Q: What does r2SCAN+U give for rhombohedral Mn3WO6 in R-3?
A: The calculated least direct gap is 2.04 eV.